First-principles data

crystal, space group, functional, average volume per atom [Å3/atom]
magnesium indium telluride (MgIn2Te4), #40, PBEsol, 34.6
calcium iridium rhodium silicide (Ca2IrRhSi2), #11, MACE-MPA-0 (machine-learned potential), 20.0